{"compound": "substrate-free HfO₂ film 6 cation layers thick, cut parallel to the (010) plane of the antipolar Pbca crystal", "system": "HF adsorbed on both surfaces at 2 per 50 Å² each, indexed to lattice parameters 10.0, 5.2 and 5.0 Å", "method": "r2SCAN+rVV10", "remark": "not checked against measurements; the bare film is only metastable; sensitive to the arrangement of H", "ionization energy shift with respect to the bare film (referenced to the bulk band edge, average of both faces) [eV]": -1.43}
{"compound": "free-standing (011) slab of polar orthorhombic (Pca21) ZrO₂ with 8 cation layers", "system": "P along [001], double-sided H₂O adsorption (1 per face) with 1 H⁺ removed at P+ and re-adsorbed at P−, all per 38 Å² cell", "method": "one-shot HSE06 on r2SCAN+rVV10 orbitals and geometries", "remark": "not checked against measurements; the bare film is only metastable; sensitive to the arrangement of H", "ionization energy shift with respect to the bare film (referenced to the bulk band edge, average of both faces) [eV]": 1.00}
{"compound": "substrate-free Hf₀.₅Zr₀.₅O₂ film 6 cation layers thick, cut parallel to the (100) plane of the antipolar Pbca crystal", "system": "Miller indices referred to a 10.0 × 5.2 × 5.1 Å cell, alternating Hf and Zr planes, 2 H₂O adsorbed per 27 Å² cell on each surface", "method": "r2SCAN+rVV10", "remark": "not checked against measurements; the bare film is only metastable; sensitive to the arrangement of H", "ionization energy shift with respect to the bare film (referenced to the bulk band edge, average of both faces) [eV]": -0.50}
{"compound": "a free-standing (100) film of 6 cation layers cut from α-PbO2-type (Pbcn) GeO2", "system": "indexed on a 4.3 × 5.3 × 4.8 Å cell, with 3 H2O taken up on each face per 25 Å² cell", "method": "one-shot HSE06 on r2SCAN+rVV10 orbitals and geometries", "remark": "not checked against measurements; some molecules are loosely bound and turn easily; sensitive to the arrangement of H", "ionization energy shift with respect to the bare film (referenced to the bulk band edge, average of both faces) [eV]": -1.96}